Computed values

formula, symmetry, theory, Au 5d partial density of states at the Fermi level per eV per Au atom, Pb 6s partial density of states at the Fermi level per eV per Pb atom, Pb 6p partial density of states at the Fermi level per eV per Pb atom, P 3p partial density of states at the Fermi level per eV per P atom
PbAu2P2, No. 63, r2SCAN meta-GGA, 0.087, 0.046, 0.84, 0.16